First-principles data

With r²SCAN+rVV10, we obtain for rhombohedral CuAlO<sub>2</sub>(01-12)/Ca<sub>3</sub>WO<sub>6</sub>(001) a separation work of 1.32 J/m2, a shortest nearest-neighbour distance across the interface of 1.85 Å and an interface dipole barrier of 1.76 eV.
With r²SCAN+rVV10, we obtain for NbSe<sub>2</sub>(0001)/Ti<sub>3</sub>AlC<sub>2</sub>(0001) a separation work of 3.10 J/m2, a shortest nearest-neighbour distance across the interface of 2.48 Å and a ΔΦ (NbSe<sub>2</sub> relative to Ti<sub>3</sub>AlC<sub>2</sub>) of 0.977 eV.
With r²SCAN+rVV10, we obtain for K<sub>2</sub>Te(110)/Ca<sub>3</sub>BiN(110) a separation work of 0.513 J/m2, a shortest nearest-neighbour distance across the interface of 2.82 Å and an interface dipole barrier of 0.127 eV.
With r²SCAN+rVV10, we obtain for La<sub>2</sub>Si<sub>2</sub>O<sub>7</sub>(011)/SiGe(110) a separation work of 0.773 J/m2, a shortest nearest-neighbour distance across the interface of 1.70 Å and an interface dipole barrier of -2.27 eV.